Computed values

nonpolar orthorhombic Pbcn polymorph of Hf$_{0.5}$Zr$_{0.5}$O$_{2}$ at cation fractions of 3.12% Ba and 6.25% Ta, 0 GPa, Zr$_{15}$Hf$_{14}$Ta$_{2}$BaO$_{64}$ quasirandom supercell, single configuration
functional: r2SCAN+rVV10
effective coordination number of Ba: 6.5
d$_{mean}$(Ba), bond length: 2.515 angstrom
effective coordination number of O: 2.8
d$_{mean}$(O), bond length: 2.081 angstrom